DFT results

DFT (PBE) predicts that SrPbHfTiO6 in I-4 has a volume of 13 Å³ per atom.